Computed values

crystal  method  maximum Br-Si bond length within the adsorbate [Å]
SiBr₄/MoSi₂(10-11) (hexagonal phase, Si termination)  rev-vdW-DF2  2.22